Computed values

We ran r2SCAN meta-GGA on ScIn3S6 (space group R3, no. 146) (at 600 K) and found that its cubic forces at classical thermal displacements percent of harmonic is 27, its four phonon percent of heat carrying phonons scattering is 13 and its tunnelling percent of conductivity is 23. When CaSn2O5 (space group Cmcm, no. 63) (at 300 K) is calculated with r2SCAN meta-GGA, the cubic forces at classical thermal displacements percent of harmonic is 14, the four phonon percent of heat carrying phonons scattering is 20 and the tunnelling percent of conductivity is 8. We ran r2SCAN meta-GGA on Mg3B7O13Br (space group F-43c) and found that its energy above hull is 0.0 meV/atom, its cohesive energy is 6.31 eV/atom and its density is 3.29 g/cm³. When Sr3Ca3As4P2 (space group P-62m) is calculated with r²SCAN and r²SCAN+rVV10, the refractive indices for light polarised (across c) is 2.477 and the refractive indices for light polarised (along c) is 3.135. When I-copper tungsten sulfide (space group I-42m, no. 121) is calculated with r²SCAN + SOC, the undoped conductivity over relaxation time (a, 900 K) is 0.00071 ×10¹⁸ per Ω m s and the undoped conductivity over relaxation time (c, 900 K) is 0.00027 ×10¹⁸ per Ω m s. We ran r2SCAN meta-GGA on La2InGe2 (space group P4/mbm, no. 127) and found that its superconducting temperature at other mu star (0.10) is 1.7 K and its superconducting temperature at other mu star (0.16) is 0.55 K. We ran HSE06 + SOC on Hf2SeS3 (space group P-3m1) and found that its undoped carriers of each sign (900 K) is 1.7e+16 per cm³. We ran r2SCAN meta-GGA on La3ZnAlS7 (space group P6_3, no. 173) and found that its refractive indices for light polarised (across c) is 2.507 and its refractive indices for light polarised (along c) is 2.416. We ran r2SCAN meta-GGA on ZnBeS2 (space group Pna2_1, no. 33) and found that its powder d is 3.66 pm/V, its largest d with pump and harmonic polarised alike is 7.83 pm/V and its Miller ratio is 0.049 pm/V. We ran r²SCAN+U and HSE06 on NiAsO3 (space group P1, no. 1) (remark: signs depend on the cell's orientation) and found that its piezoelectric stress coefficient (e31) is 0.11 C/m², its piezoelectric stress coefficient (e32) is -0.32 C/m², its piezoelectric stress coefficient (e33) is -0.47 C/m², its piezoelectric stress coefficient (e34) is -0.27 C/m², its piezoelectric stress coefficient (e35) is 0.12 C/m² and its piezoelectric stress coefficient (e36) is 0.19 C/m². We ran r²SCAN+U on Ba2MnO3 (space group C2/c, no. 15) and found that its vibrational free energy (50 K) is 41 meV/atom, its vibrational free energy (100 K) is 37 meV/atom, its vibrational free energy (200 K) is 21 meV/atom, its vibrational free energy (298 K) is -6 meV/atom, its vibrational free energy (600 K) is -128 meV/atom and its vibrational free energy (1000 K) is -348 meV/atom. When FeGaRuO6 (space group P-31c, no. 163) (at 300 K) is calculated with r²SCAN+U, the frequency below which heat is carried (50%) is 70 cm-1 and the frequency below which heat is carried (90%) is 175 cm-1. When MgZnSnO4 (space group Imma, no. 74) (at 600 K) is calculated with r2SCAN meta-GGA, the frequency below which heat is carried in 100 nm grains (50%) is 88 cm-1 and the frequency below which heat is carried in 100 nm grains (90%) is 249 cm-1. When Hf2InC MAX phase (space group P63/mmc) is calculated with r2SCAN meta-GGA, the resistivity at 300 K (a) is 9.2 μΩ cm and the resistivity at 300 K (c) is 46 μΩ cm. Experiment gives it a resistivity of 19 μΩ cm (300 K). We ran r2SCAN meta-GGA on HfTiSnO6 (space group P4_2nm, no. 102) and found that its highest phonon frequency is 789 cm-1, its mean phonon frequency is 370 cm-1, its Debye temperature of the mean phonon frequency is 709 K, its widest phonon gap is 24 cm-1, its zero point energy is 68.8 meV/atom and its isochoric specific heat at 298 K is 0.384 J/(g K). We ran HSE06 hybrid DFT on Ca2MgS3 (space group P-3m1, no. 164) and found that its electronic permittivity is 4.66, its refractive index is 2.16, its birefringence is 0.003, its reflectance below the gap is 0.134 and its electronic polarisability is 16.7 Å³ per formula unit.